{"compound": "Zr3GeP", "space_group": "#63", "method": "PET-MAD-S 1.6 (machine-learned potential)", "remark": "doubtful: it relaxed to a cell whose proportions differ from the given one's by over 8%; without LO-TO splitting", "ω_max(Γ) [1/cm]": 465}
{"compound": "MnGeF4", "space_group": "#166", "method": "r2SCANh", "net magnetization [μB/atom]": 0.83}
{"compound": "sodium silver antimonide (Na3Ag3Sb2)", "space_group": "#166", "method": "rev-vdW-DF2", "computed band gap Eg [eV]": 0.36}
{"compound": "Mg2SnSi2O8", "space_group": "#12", "system": "cell parameters taken from Mg2SnGe2O8", "method": "mBJ", "remark": "doubtful", "directional harmonic mean hole mass ⟨1/mh*⟩⁻¹ [m₀]": 3.008}
{"compound": "C20H17N3O3", "space_group": "#1", "system": "pressure: 0.5 GPa", "method": "HSE06+D3(BJ)", "remark": "doubtful", "me* [m₀]": 4.11}
{"compound": "Ti-Ni-Co compound TiNiCo6", "space_group": "#139", "method": "DFT (r2SCAN)", "remark": "doubtful", "net magnetization [μB/atom]": 1.15}
{"compound": "BI3", "space_group": "#176", "system": "pressure: 8 GPa", "method": "r2SCAN+D3(BJ)", "me* [m₀]": 0.68}
{"compound": "ordered Sc2GeTe0.25Se0.75", "space_group": "#166", "method": "r2SCAN+SOC", "average volume per atom [Å^3/atom]": 21.6}